Simulation summary

* Mo1 Nb2 Ti4 [P-1, no. 2]: GGA-PBEsol lowest zone-centre optic mode frequency (negative when imaginary) 92.82 cm^-1
* Mn3 Ta1 Ti2 [P4/mmm, no. 123]: PET-OMat-S (machine-learned potential) lowest zone-centre optic mode frequency (negative when imaginary) 85.01 cm^-1
* MgTi2C [R3m]: PET-OMAD-S (machine-learned potential) lowest zone-centre optic mode frequency (negative when imaginary) 118.2 cm^-1
* MoPt8 [I4/mmm]: PET-OMat-S (machine-learned potential) lowest zone-centre optic mode frequency (negative when imaginary) 85.96 cm^-1
* Hf1 Pt1 Si1 [P21/m, no. 11]: GGA-PBEsol lowest zone-centre optic mode frequency (negative when imaginary) 55.98 cm^-1
* Ga1 Pd1 Rh1 Zn1 [P4mm, no. 99]: SevenNet-l3i5 (machine-learned potential) lowest zone-centre optic mode frequency (negative when imaginary) 80.16 cm^-1
* Al1 Hf1 Rh1 [Pnma, no. 62]: PET-OMAD-S (machine-learned potential) lowest zone-centre optic mode frequency (negative when imaginary) 60.66 cm^-1
* Ba4 I5 Sb1 [C2/m, no. 12]: PET-MAD-S 1.6 (machine-learned potential) (remark: doubtful) lowest zone-centre optic mode frequency (negative when imaginary) 16.60 cm^-1